Computed values

r2SCAN run on Ti₁₂Ga₃Sn in #47 finished: mean atoms-in-molecules (AIM) basin volume for Ti = 14.1 Å³, mean atoms-in-molecules (AIM) basin volume for Ga = 23.6 Å³, mean atoms-in-molecules (AIM) basin volume for Sn = 27.7 Å³